DFT results

- ThNaCsCl6 in P-31c, trigonal: r2SCAN+rVV10 electron effective mass m_n* (density of states) 35 m0, conduction band effective density of states N_c at 300 K 5.2e+21 cm^-3, energy difference between the first and second conduction bands 0.00 eV, effective mass of a hole (m*_h) 18 m0, m_h* (DOS) 20 m0, valence-band effective DOS at 300 K 2.3e+21 cm^-3
- Li4TlSbO6 in C2/m: r2SCAN electron effective mass m_n* (density of states) 0.36 m0, conduction band effective density of states N_c at 300 K 5.5e+18 cm^-3, energy difference between the first and second conduction bands 4.35 eV, effective mass of a hole (m*_h) 1.2 m0, m_h* (DOS) 1.8 m0, valence-band effective DOS at 300 K 6.2e+19 cm^-3
- β-osmium tetraphosphide: r2SCAN electron effective mass m_n* (density of states) 1.7 m0, conduction band effective density of states N_c at 300 K 5.4e+19 cm^-3, energy difference between the first and second conduction bands 0.16 eV, effective mass of a hole (m*_h) 0.66 m0, m_h* (DOS) 1.4 m0, valence-band effective DOS at 300 K 4.3e+19 cm^-3
- K5AsS4Cl2 in Amm2, orthorhombic: r2SCAN+rVV10 electron effective mass m_n* (density of states) 2.0 m0, conduction band effective density of states N_c at 300 K 7.2e+19 cm^-3, energy difference between the first and second conduction bands 1.71 eV, effective mass of a hole (m*_h) 2.5 m0, m_h* (DOS) 3.8 m0, valence-band effective DOS at 300 K 1.8e+20 cm^-3
- Dy3CeK4S8 in R-3m, rhombohedral: r2SCAN+rVV10 electron effective mass m_n* (density of states) 0.83 m0, conduction band effective density of states N_c at 300 K 1.9e+19 cm^-3, ΔE to next CB (same spin) 0.00 eV, energy of the opposite-spin conduction band minimum above the CBM 0.04 eV, m_h* (DOS) 17 m0, valence-band effective DOS at 300 K 1.7e+21 cm^-3
- ordered Hg0.5Cd0.5S in Pna2_1, orthorhombic: r2SCAN+rVV10 electron effective mass m_n* (density of states) 0.091 m0, conduction band effective density of states N_c at 300 K 6.9e+17 cm^-3, energy difference between the first and second conduction bands 1.49 eV, effective mass of a hole (m*_h) 1.0 m0, m_h* (DOS) 1.6 m0, valence-band effective DOS at 300 K 4.9e+19 cm^-3
- Hf2Al2Ca2O9 in Pbcn, orthorhombic: r2SCAN electron effective mass m_n* (density of states) 4.3 m0, conduction band effective density of states N_c at 300 K 2.2e+20 cm^-3, energy difference between the first and second conduction bands 0.00 eV, effective mass of a hole (m*_h) 4.6 m0, m_h* (DOS) 4.2 m0, valence-band effective DOS at 300 K 2.1e+20 cm^-3
- Pd3CoO6 in Cmmm, orthorhombic: r2SCAN+U electron effective mass m_n* (density of states) 3.1 m0, conduction band effective density of states N_c at 300 K 1.4e+20 cm^-3, ΔE to next CB (same spin) 0.03 eV, effective mass of a hole (m*_h) 1.4 m0, m_h* (DOS) 4.1 m0, valence-band effective DOS at 300 K 2.1e+20 cm^-3